Computed values

Compound, System, Theory, Remark, Intensity-weighted band center in the harmonic approximation [1/cm]
Si(110) covered with hydrogen except at the reacting site, "band of the Si-H stretch of SiH2 bonded to two Si (2 modes per cell) at the reacting site before the step Si2H5* → SiH* + SiH4(g) (at two bonded surface atoms (Si-Si2H5 and Si-H)), cell area 1.3 nm²", PBEsol, -, 2119
a-SiO2 surface at a coverage of 4.1 OH/nm², "band of the umbrella of CH3 bonded to Si (3 modes per cell) at the reacting site after the step O-H* + SiMe3(OEt) → O-SiMe3* + EtOH, cell area 1.5 nm²", rev-vdW-DF2, "such values missed their lab check in r2SCAN+rVV10; one small patch, and a learned potential made the glass; the product may have lower forms", 1245